compound	symmetry	case	theory	result
black P	Cmce	-0.75% strain applied along the [100] axis	rVV10	density of states within about 0.2 eV of the Fermi energy 0.023 states/eV per atom; strain energy per atom 0.556 meV/atom; stress along the uniaxial loading direction (positive for tension) -1.156 GPa
NiAg2In	I4/mmm	-	r²SCAN+rVV10	density of states within about 0.2 eV of the Fermi energy 0.418 states/eV per atom
VO	P4/nmm	under +2.25% shear between [100] and [001]	HSE06	density of states within about 0.2 eV of the Fermi energy 0.420 states/eV per atom; Fermi-surface average of vF 4.034 10⁵ m/s; strain energy per atom -8.997 meV/atom; shear stress component -7.098 GPa
Co2Si	P-62m	-	PBEsol+SOC	density of states within about 0.2 eV of the Fermi energy 0.920 states/eV per atom; max. atomic spin moment ms 1.040 Bohr magnetons; largest single-atom μ_orb (magnitude) 0.059 Bohr magnetons